Computed values

DFT (r2SCAN) gives wurtzite Al0.75Sc0.25N:O with 6.25% anion-site substitution and 2.08% of cation sites vacant for charge compensation ((0001)-oriented film at +3% biaxial strain, single Al35Sc12N45O3 special quasirandom structure, lowest unconstrained polarization-switching path found for 48 formula units) (remark: not checked against measurements) a switching barrier of 52.1 meV per formula unit.

HSE06 on r²SCAN+rVV10 geometries gives wurtzite AlN with Mg on 8.33% of the cation sites and Ti on 8.33% of the cation sites ((0001) film at +3% biaxial strain, one quasi-random Al40Mg4Ti4N48 cell, uniform polarization reversal through the layered hexagonal structure) (remark: not checked against measurements) a switching barrier of 122.3 meV per formula unit.

DFT (r2SCAN) gives Mg/Hf co-substituted wurtzite GaN with cation-site fractions of 8.33% Mg and 8.33% Hf (film orientation (0001), biaxial strain 0%, one Ga40Mg4Hf4N48 SQS, switching path: uniform, via layered hexagonal) (remark: not checked against measurements) a switching barrier of 436.0 meV per formula unit, an energy of the reversed state relative to the start, with the dopants left in place of 3.3 meV per formula unit and a spontaneous polarization (half the charge switched along c) of 126.2 μC/cm².

HSE06 on r²SCAN+rVV10 geometries predicts that orthorhombic Pca2₁ Hf0.5Zr0.5O2 ((011)-oriented film at +3% biaxial strain, single Hf16Zr16O64 special quasirandom structure, lowest unconstrained polarization-switching path found for 32 formula units) (remark: not checked against measurements; the path passes a structure below both polar states) has a switching barrier of 27.3 meV per formula unit.

DFT (PBEsol) gives wurtzite GaN with Zn on 12.5% of the cation sites and Sn on 12.5% of the cation sites (stress-free, one quasi-random Ga36Zn6Sn6N48 cell, lowest unconstrained path found for polarization reversal in 48 formula units) (remark: not checked against measurements) a switching barrier of 100.7 meV per formula unit.

DFT (PBEsol) gives Si,Ti-codoped polar orthorhombic HfO2 (Pca2₁) with 6.25% Si and 6.25% Ti on the cation sites (0 GPa, one Hf28Si2Ti2O64 quasirandom supercell, spatially uniform +P to −P switching, tetragonal pathway) (remark: not checked against measurements; the polar phase is strongly distorted; the tetragonal structure is distorted) a switching barrier of 26.8 meV per formula unit, an energy of the reversed state relative to the start, with the dopants left in place of 14.5 meV per formula unit and a spontaneous polarization (half the charge switched along c) of 35.2 μC/cm².

HSE06 on r²SCAN+rVV10 geometries gives HfO2 in the polar orthorhombic Pca2_1 structure with N substituted on 1.56% and F on 1.56% of the anion sites (zero stress, Hf32O62NF supercell, homogeneous switching with the polar and spacer layers exchanging roles) (remark: not checked against measurements; may be too low, as this method's own top may lie elsewhere; another path to the same state is lower) a switching barrier of 61.4 meV per formula unit.

DFT (r2SCAN) gives Y-doped wurtzite AlN with Y on 25% of cation sites, confined to alternate (0001) planes (zero stress, Al36Y12N48 supercell, lowest-energy unconstrained polarization switching path found for 48 formula units) (remark: not checked against measurements) a switching barrier of 58.7 meV per formula unit.

r²SCAN+rVV10 gives polar Pca2₁ HfO2 containing Nd on 6.25% of cation sites together with compensating O-site vacancies on 1.56% of O sites ((001)-oriented film at -2% biaxial strain, single Hf30Nd2O63 special quasirandom structure, lowest unconstrained polarization-switching path found for 32 formula units) (remark: not checked against measurements) a switching barrier of 30.1 meV per formula unit.

HSE06 on r²SCAN+rVV10 geometries predicts that Al,V-codoped polar orthorhombic HfO2 (Pca2₁) with 3.12% Al and 3.12% V on the cation sites (stress-free, one Hf30AlVO64 SQS, homogeneous ferroelectric reversal, oxygen shifting across the cation planes via the Pbcm phase) (remark: not checked against measurements) has a switching barrier of 189.0 meV per formula unit.

HSE06 on r²SCAN+rVV10 geometries predicts that the polar orthorhombic Pca2_1 phase of HfO2 with 12.5% of its cations replaced by La plane by plane in adjacent planes normal to its a axis and 3.12% of its O sites vacant for charge compensation (zero stress, Hf28La4O62 supercell, lowest-energy unconstrained polarization switching path found for 32 formula units) (remark: not checked against measurements) has a switching barrier of 49.8 meV per formula unit.

DFT-LDA predicts that Pca2₁ ZrO2 with 12.5% V on cation sites and 6.25% N on anion sites (0 GPa, one Zr28V4O60N4 quasirandom supercell, spatially uniform +P to −P switching, tetragonal pathway) (remark: not checked against measurements; the polar phase is strongly distorted; a more distorted form of the stress-free polar phase is lower) has a switching barrier of 52.8 meV per formula unit, an energy of the reversed state relative to the start, with the dopants left in place of 29.7 meV per formula unit and a spontaneous polarization (half the charge switched along c) of 45.3 μC/cm².